DFT results

Calculations on MoRh8 [#139] ((001) plane strained biaxially by -1%) with PBEsol+DMFT yield a largest paramagnetic-state d-shell local moment at long times of 0.101 μB, a largest unscreened (instantaneous) d-shell local moment of 1.777 μB and a QP mass enhancement of 1.196.
With PET-MAD-S 1.6 (machine-learned potential), we obtain for Rb2Pb2PAs [#156] a bulk modulus B0 of 24 GPa.